Formula & Case & Functional & Remark & Energy relative to 0.875 rock-salt SrO + 0.125 rock-salt MgO [meV per formula unit] \\
\hline
rock-salt SrO supercell with 2 of its 16 Sr atoms replaced by Mg & one quasi-random cell, stress-free & r²SCAN+rVV10 & not checked against measurements & 185.9 \\